compound  case  method  remark  segregation energy from an interstitial site in bulk Mo (negative if bound) (most stable site) [eV]
O at the bcc Mo Σ9 (114)[11̄0] symmetric tilt GB  one solute atom per 0.84 nm²  PBEsol  the same calculation in r2SCAN missed its lab check  -2.35